* non-crystalline InGaZnO4 formed by cooling at 270 kelvin per picosecond, In atom (with a share of the trapped electrons; neighbours O at 2.08, 2.14, 2.26, 2.31 and 2.51 Å; nearest metal Zn at 2.89 Å; 1.88 Å from the defect) at an O vacancy (charge 0; the missing O was bonded to 2 In and 2 Zn; nearest metals Zn at 1.5 Å, Zn at 1.9 Å, In at 1.9 Å, In at 2.4 Å and Ga at 3.5 Å): HSE06 ΔSCF on r2SCAN geometries (remark: not checked against measurements; a learned potential made the glass) ΔEB(In 3d) with respect to the pristine-film In average -0.54 eV